Simulation summary

| Formula | Space group | System | Functional | Remark | Result |
|---|---|---|---|---|---|
| In3P2As | P3m1 | neutral P vacancy defect (VP) (site 2 of 2), 24-atom supercell | PBEsol+D3 | doubtful: the moment doesn't fit the electron count, so bands are partly filled on this k-mesh | net spin moment of the cell 0.712 μB; largest spin moment on one atom 0.104 μB |
| AgKLi2F4 | I-4 | Hg replacing K (HgK), sublattice concentration 1/4 | WC | doubtful | net spin moment of the cell 0.480 μB; largest spin moment on one atom 0.148 μB |
| Mg3NH3 | Pm-3m | Li replacing Mg (LiMg), sublattice concentration 1/12 | DFT (PBEsol) | doubtful | net spin moment of the cell 0.482 μB; largest spin moment on one atom 0.068 μB |
| Co3Li4OF8 | Cm | Fe replacing Co (FeCo) (site 2 of 3), sublattice concentration 1/9 | r²SCAN+rVV10 | - | net spin moment of the cell 28 μB; largest spin moment on one atom 3.533 μB |
| RbLaS2 | R-3m | neutral La vacancy, 28-atom cell | DFT (PBEsol) | - | net spin moment of the cell 3 μB; largest spin moment on one atom 0.301 μB |
| BP | Imm2 | neutral B vacancy, under -1.2% of biaxial strain in the (110) plane, 32-atom cell | HSEsol | doubtful | net spin moment of the cell 0.250 μB; largest spin moment on one atom 0.042 μB |
| rocksalt ZnO | Fm-3m | neutral Zn vacancy defect (VZn), 32-atom supercell | DFT (PBE) | - | net spin moment of the cell 1.975 μB; largest spin moment on one atom 0.116 μB |
| Ge4CoSi11 | Cm | close pair | HSE03 | doubtful | net spin moment of the cell 2.001 μB |
| Sn3SiO8 | Cmmm | neutral Sn vacancy defect (VSn) (site 1 of 2), 24-atom supercell | r2SCAN meta-GGA | - | net spin moment of the cell 4 μB; largest spin moment on one atom 0.643 μB |
| WSnNa6O8 | P2 | neutral Na vacancy defect (VNa) (site 2 of 6), 32-atom supercell | DFT (PBEsol) | - | net spin moment of the cell 1 μB; largest spin moment on one atom 0.243 μB |
| AlGa2N3 | Immm | Ti replacing Ga (TiGa), sublattice concentration 1/10 | DFT (PBEsol) | doubtful: the moment doesn't fit the electron count, so bands are partly filled on this k-mesh | net spin moment of the cell 0.634 μB; largest spin moment on one atom 0.516 μB |
| rocksalt PbTe | - | neutral Pb vacancy defect (VPb), 32-atom supercell | DFT (PBE) | doubtful | net spin moment of the cell 0.497 μB; largest spin moment on one atom 0.040 μB |